DFT results

r²SCAN run on (20-25)[1-210] symmetric tilt GB in hcp Os (remark: a lower structure may exist; may depend on the cell's size) finished: nearest-neighbour Os–Os spacing (minimum) = 2.56 Å